{"formula": "BiCuSeO", "sg": "P4/nmm", "case": "(100) surface, 7.9 Å film", "xc": "DFT-PBEsol", "calculated minimum direct band gap [eV]": 0.436}
{"formula": "GaAl2Sb3", "case": "film, in (11-20) orientation,, approx. thickness: 9 Å, orientation: {110} (parent cubic basis), substitution: As for outermost Sb", "xc": "HSE06@PBE", "calculated minimum direct band gap [eV]": 1.417}